Within r2SCAN ΔSCF on r2SCAN+rVV10 geometries, a surface W atom (bonded to H and 10 W; level with the adsorbate-free surface's top heavy atom; one of 2 alike) beside reacted PH3 (split into HP (on W) and 2 × H (on W)) on bare W(110) (coverage 0.88 per nm²) (remark: its lab check passed, but had no case like this; other products may be lower) is found to have a core-level W 4f7/2 binding energy (from the Fermi level, calibrated to one measured line) of 31.21 eV, a core-level W 4f7/2 binding-energy shift (relative to the substrate's own line) of -0.19 eV, an initial-state part of the W 4f7/2 shift (relative to the substrate's own line) of -0.05 eV and a final-state (screening) part of the W 4f7/2 shift (relative to the substrate's own line) of -0.14 eV.